Calculated properties

orthorhombic CoNiGaHg (Pmmm) | MACE-MPA-0 (machine-learned potential) (remark: doubtful: it relaxed to a cell whose proportions differ from the given one's by over 8%) | highest zone-centre vibration of the computed cell 240.7 cm⁻¹ | energy of mixing from CoNiGa2 and CoNiHg2 in the P4/mmm structure 77.92 meV/atom
Zr4PtNi (P4/mmm) | MACE-MPA-0 (machine-learned potential) | highest zone-centre vibration of the computed cell 219.7 cm⁻¹
TiCo2Ni (Cmmm) | EAM (force field) | highest zone-centre vibration of the computed cell 331.8 cm⁻¹
trigonal KAlBiH (P3m1) | r²SCAN | highest zone-centre vibration of the computed cell 1602 cm⁻¹
wurtzite Si0.5Ge0.5 (P63mc) | Tersoff (force field) | highest zone-centre vibration of the computed cell 446.6 cm⁻¹ | energy of mixing from Si and Ge in the P63/mmc structure 8.959 meV/atom
monoclinic HfTiZr2S6Se2 (Cm) | HSE06+D3 | highest zone-centre vibration of the computed cell 347.0 cm⁻¹
tetragonal Pt4Ni (I4/m) | r²SCAN (remark: doubtful: a reported test of magnetic order or of stability may not show what is said of it) | highest zone-centre vibration of the computed cell 195.7 cm⁻¹
tetragonal ordered Sn0.25Si0.75S2 (P-4) | r²SCAN | highest zone-centre vibration of the computed cell 569.3 cm⁻¹ | energy of mixing from SiS2 and SnS2 in the I-42d structure -1.842 meV/atom
tetragonal RbMgBi (P4/nmm) | PBEsol | highest zone-centre vibration of the computed cell 241.9 cm⁻¹
tetragonal Ba3CaH4N4 (I4mm) | PBEsol | highest zone-centre vibration of the computed cell 3255 cm⁻¹
KYIn2I3Cl3 (P1) | HSE06 | highest zone-centre vibration of the computed cell 247.2 cm⁻¹
Sc3Ni6Zn2In (Immm) | r²SCAN | highest zone-centre vibration of the computed cell 278.7 cm⁻¹ | energy of mixing from ScNi2In and ScNi2Zn in the Fm-3m structure 9.851 meV/atom
triclinic CsKH2O2 (P1) | r²SCAN | highest zone-centre vibration of the computed cell 3595 cm⁻¹
monoclinic ZnAt2 (C2/c) | optPBE-vdW | highest zone-centre vibration of the computed cell 173.0 cm⁻¹
layered LiCrO2 (R-3m) | PET-OMat-S (machine-learned potential) | highest zone-centre vibration of the computed cell 565.2 cm⁻¹
cubic Ni4SnSiO8 (F-43m) | HSE06 | highest zone-centre vibration of the computed cell 790.9 cm⁻¹ | largest spin moment on one atom 1.733 μB | energy of mixing from Ni2SiO4 and Ni2SnO4 in the Fd-3m structure 21.24 meV/atom